Simulation summary

CoNi2Cu3Sn6 [R-3] by HISS → DOS within ~0.4 eV of EF 0.330 states/eV per atom, NiCuSn2–CoCuSn2 mixing energy (P-3m1 endmembers as reference) 0.603 meV/atom
AgMgCo2Hf8 [I4/mmm, tetragonal] by optPBE-vdW → DOS within ~0.4 eV of EF 0.712 states/eV per atom, spin polarisation in the vicinity of the Fermi level -5.20 %, highest spin moment of any atom 0.631 Bohr magnetons, Hf4CoAg–Hf4CoMg mixing energy (P4/mmm endmembers as reference) 2.149 meV/atom
GaHgAsTe [Cm, monoclinic] by HSE06 hybrid DFT → DOS within ~0.4 eV of EF 0.054 states/eV per atom
GaAlTa8Ge2 [P422, tetragonal] by DFT-LDA → DOS within ~0.4 eV of EF 0.613 states/eV per atom
InZrHfMg [P2/m, monoclinic] by HSE06 hybrid DFT → DOS within ~0.4 eV of EF 0.640 states/eV per atom, highest Gamma-point phonon wavenumber of the calculated cell 269.4 cm⁻¹
PtTa4 [Fmmm, orthorhombic] by r²SCAN+D3(BJ) → DOS within ~0.4 eV of EF 0.942 states/eV per atom
Ti6MoAlC4 [P-6m2] by r2SCAN meta-GGA → DOS within ~0.4 eV of EF 0.460 states/eV per atom
NiS (nickel(II) sulfide) [Fm-3m, cubic] by GGA-PBEsol → DOS within ~0.4 eV of EF 0.689 states/eV per atom, highest Gamma-point phonon wavenumber of the calculated cell 300.1 cm⁻¹